Calculated properties

| Compound | Case | Theory | Remark | Result |
|---|---|---|---|---|
| F-terminated Ge(100)-(2×1), one F per dimer atom | etch step (*Ge)GeF3 + Br(g) → *Ge• + GeBrF3(g) (Br• breaking the last Ge-Ge back bond; once the site has reacted with 2 F2), in-plane supercell area: 1.28 nm2 | RPBE//r²SCAN+rVV10 | r2SCAN+rVV10 missed its lab check on barriers; a barrierless path may exist; any barrier to the etchant's arrival is left out; other bonds change too; semilocal DFT tends to lower or remove radicals' barriers; the saddle covers only a later part of the step | maximum energy climb along the path through desorption, from any state to a later one 0.00 eV |
| Si(100)-(2×1), with one Br on each dimer atom | etch step (*Si)2SiBr2 + Br(g) → (*Si)SiBr3 + *Si• (Br• breaking the Si-Si back bond; once the site has reacted with 1 Br2), 1.18 nm² cell | RPBE//r²SCAN+rVV10 | r2SCAN+rVV10 missed its lab check on barriers; includes the strain of a crowded layer; its electronic state is in doubt; one ligand starts as a bridge to another atom; semilocal DFT tends to lower or remove radicals' barriers | Ea,overall (largest rise from any state to a later one) 1.01 eV |
| fluorine ingress at the stepped (321) face of molybdenum | θ_F = 10.8 nm⁻² (6 atoms/cell), least-bound atom, IS: lowest subsurface minimum at depth ≤ 2.15 Å, FS: lowest minimum at depth 2.15–4.3 Å, rest of the adlayer still adsorbed | BEEF-vdW on rescaled rev-vdW-DF2 geometries | not checked against measurements | effective barrier for the overall process, ZPE not included 0.78 eV |
| outward migration of atomic boron at the silicon-terminated (10-12) surface of NbSi2 | boron at 1.0 atoms per nm², moving from its lowest energy minimum at depths of 2.15 to 4.3 Å to its lowest at depths up to 2.15 Å | RPBE on rescaled rev-vdW-DF2 geometries | not checked against measurements; the saddle leads to a state with a displaced host atom | effective barrier for the overall process, ZPE not included 1.27 eV |
| fivefold site of ScF3(100) | ligand transfer F* + AlCl(CH3)2 → Cl* + AlF(CH3)2, which hands Cl to a top Sc atom (originally bonded to 5 F; already with 1 Cl in place of as many F), in-plane supercell area: 1.62 nm2 | RPBE//r²SCAN+rVV10 | r2SCAN+rVV10 missed its lab check on barriers; a higher saddle may lie on the way; a lower path may exist; a more strongly bound state lies off this path; other bonds change too; the saddle covers only part of the step; the saddle may be that of another motion | maximum energy climb along the path through desorption, from any state to a later one 1.77 eV |
| inward migration of atomic hydrogen at the (10-11) surface of ruthenium | θ_H = 10.6 nm⁻² (7 atoms/cell), least-bound atom, IS: lowest subsurface minimum at depth ≤ 2.15 Å, FS: lowest minimum at depth 2.15–4.3 Å, rest of the adlayer still adsorbed | BEEF-vdW on rescaled rev-vdW-DF2 geometries | not checked against measurements | effective barrier for the overall process, ZPE not included 0.68 eV |
| monoclinic HfO2(-111) with hydroxyl coverages of 2.3 OH/nm² (terminal) and 2.3 OH/nm² (bridging) | reaction O-H* + W(NtBu)2(NMe2)2 → O-W(NtBu)2(NMe2)* + HNMe2 (first ligand exchange), 1.31 nm² simulation cell | rev-vdW-DF2//r²SCAN+rVV10 | r2SCAN+rVV10 missed its lab check on barriers; a lower path may exist; the path ends above the lowest product, and the step's own rise may be far lower | overall barrier height, largest energy difference between any state and a later, higher one, counting desorption 0.90 eV |
| W(110) with 3.5×10¹⁴ Br/cm² on its terrace | etch step *WBr4 + *Br → WBr5(g) (the W is an adatom, and takes Br from the terrace), in-plane supercell area: 1.13 nm2 | rev-vdW-DF2//r²SCAN+rVV10 | not checked against measurements; a higher saddle may lie on the way; other bonds change too; the open-shell product is less sure; the saddle may be that of another motion | maximum energy climb along the path through desorption, from any state to a later one 6.74 eV |
| S in-diffusion at the Si/Ti-terminated C54-TiSi2(131) surface | axes a < b < c, 1.4 S atoms/nm², from its most stable site on the surface to that 2.15 to 4.3 Å deep | r²SCAN+rVV10 on rescaled rev-vdW-DF2 geometries | not checked against measurements; the saddle leads to a state with a displaced host atom | effective barrier for the overall process, ZPE not included 5.46 eV |
| β-Si3N4(0001) with 6.0 surface NH2 and 6.0 surface NH species per square nanometre | reaction N-H* + CoCp(CO)2 → N-Co(CO)2* + CpH (first ligand exchange), 1.50 nm² simulation cell | r²SCAN+rVV10 | this method missed its lab check on barriers; the path ends above the lowest product, and the step's own rise may be far lower | overall barrier height, largest energy difference between any state and a later, higher one, counting desorption 2.32 eV |
| α-cristobalite SiO2(101) surface with 4.9 single silanol groups/nm² | reaction O-AlMe2* + H2 → O-AlHMe* + CH4 (co-reactant's ligand exchange; following O-H* + AlMe3 → O-AlMe2* + CH4; the grafted Al is bonded to one O and one OH of the surface), computational cell spanning 1.63 nm^2 | HSE06-D3(BJ)//r²SCAN+rVV10 with a CCSD(T) cluster correction | r2SCAN+rVV10 missed its lab check on barriers; includes a rearrangement after desorption | largest energy rise from any state to any later state along the reaction coordinate, including product desorption 1.95 eV |
| chlorinated α-Al2O3(0001), with 5.1 terminal Cl and 5.1 bridging OH per nm² | reaction O-H* + SiH(NMe2)3 → O-SiH(NMe2)2* + HNMe2 (first ligand exchange), 1.37 nm² cell | rev-vdW-DF2//r²SCAN+rVV10 | r2SCAN+rVV10 missed its lab check on barriers; the path ends above the lowest product, and the step's own rise may be far lower | overall barrier height, largest energy difference between any state and a later, higher one, counting desorption 2.94 eV |
| outward diffusive transport of B at the mixed Si–Ti termination of TiSi(210) | axes b < c < a, 1.0 B atoms/nm², from its most stable site up to 2.15 Å deep to that on the surface | BEEF-vdW on rescaled rev-vdW-DF2 geometries | not checked against measurements; run without spin, though it may be magnetic; a host atom moved far off its site; the saddle leads to a state with a displaced host atom | effective barrier for the overall process, ZPE not included 2.09 eV |
| HfF4(100) surface | ligand transfer F* + BCl3 → Cl* + BFCl2, which hands Cl to a top Hf atom (originally bonded to 6 F), in-plane supercell area: 1.52 nm2 | rev-vdW-DF2//r²SCAN+rVV10 | r2SCAN+rVV10 missed its lab check on barriers; a more strongly bound state lies off this path | maximum energy climb along the path through desorption, from any state to a later one 0.25 eV |
| carbon ingress at the stepped (211) face of rhodium | 1.4 C atoms/nm², from the lowest-energy site within 2.15 Å below the surface to the lowest-energy site at a depth of 2.15–4.3 Å | BEEF-vdW on rescaled rev-vdW-DF2 geometries | the same calculation in rev-vdW-DF2 missed its lab check | effective barrier for the overall process, ZPE not included 1.85 eV |
| F ingress at the Si-terminated (021) face of ZrSi2 | axis convention c < a < b, Γ_F = 9.8 nm⁻² (6 atoms per cell), only the most weakly bound adatom moves, most stable surface site → most stable site 0–2.58 Å deep | RPBE on rescaled rev-vdW-DF2 geometries | not checked against measurements; a whole plane shifted sideways, so it may depend on the slab's size; the saddle leads to a state with another adatom moved | effective barrier for the overall process, ZPE not included 3.98 eV |
| NiCl2(10-14) surface | ligand transfer Cl* + HBr → Br* + HCl, which hands Br to a top Ni atom (originally bonded to 5 Cl), in-plane supercell area: 1.44 nm2 | rev-vdW-DF2//r²SCAN+rVV10 | r2SCAN+rVV10 missed its lab check on barriers; includes a rearrangement after desorption; the saddle may be that of another motion | maximum energy climb along the path through desorption, from any state to a later one 1.15 eV |
| hydroxylated bixbyite Y2O3(111) with 3.1 bridging OH/nm² | reaction O-H* + TiCl4 → O-TiCl3* + HCl (first ligand exchange), 1.94 nm² simulation cell | rev-vdW-DF2//r²SCAN+rVV10 | r2SCAN+rVV10 missed its lab check on barriers; a lower path may exist; other bonds change too | overall barrier height, largest energy difference between any state and a later, higher one, counting desorption 1.03 eV |
| sulfur diffusion from below toward the Ta(110) surface | absorbed S (up to 2.15 Å deep) to adsorbed, each in its lowest-energy site, 1.6 atoms/nm² | BEEF-vdW on rescaled rev-vdW-DF2 geometries | not checked against measurements; a host atom moved far off its site; the saddle leads to a state with a displaced host atom | effective barrier for the overall process, ZPE not included 0.21 eV |
| inward diffusion of N at the Mo/Si-terminated tetragonal MoSi2(110) surface | the most weakly bound atom of an adsorbed layer of 9.3 N atoms/nm² (5 per cell), with the others left on the surface, from its most stable site up to 2.15 Å deep to that 2.15 to 4.3 Å deep | r²SCAN+rVV10 on rescaled rev-vdW-DF2 geometries | not checked against measurements; the layer reconstructs the surface, and other reconstructions may be lower; a whole plane shifted sideways, so it may depend on the slab's size | effective barrier for the overall process, ZPE not included 4.01 eV |
| hydroxylated wurtzite ZnO(0001), with 5.6 bridging OH per nm² | reaction O-H* + SiCl4 → O-SiCl3* + HCl (first ligand exchange), 1.08 nm² cell | rev-vdW-DF2//r²SCAN+rVV10 | r2SCAN+rVV10 missed its lab check on barriers; other bonds change too; the polar slab has an unscreened field; the products lie above the transition state; the saddle covers only part of the step | largest energy rise from any state to any later state along the reaction coordinate, including product desorption 1.25 eV |
| α-AlF3(11-20) | ligand transfer F* + HI → I* + HF, which hands I to a top Al atom (originally bonded to 5 F), 1.39 nm² cell | RPBE//r²SCAN+rVV10 | r2SCAN+rVV10 missed its lab check on barriers; a more strongly bound state lies off this path | maximum energy climb along the path through desorption, from any state to a later one 0.61 eV |
| CaF2(111) surface | ligand transfer F* + TiCl4 → Cl* + TiFCl3, which hands Cl to a top Ca atom (originally bonded to 7 F), in-plane supercell area: 1.52 nm2 | r²SCAN+rVV10 | this method missed its lab check on barriers; a higher saddle may lie on the way; a more strongly bound state lies off this path | maximum energy climb along the path through desorption, from any state to a later one 1.14 eV |